Sr2LaPaN4 (P2/m) by r2SCAN → computed band gap 1.0 eV
Co₃Cu₃O₁₂Te₂ (I2₁3, no. 199) by HSE06 → computed band gap 2.6 eV
Ca₃Fe₂O₈Tl (Pmm2, no. 25) by r2SCAN+U → computed band gap 0.0 eV
Co₂TaTi₃ (P4/mmm, no. 123) by r2SCAN → computed band gap 0.0 eV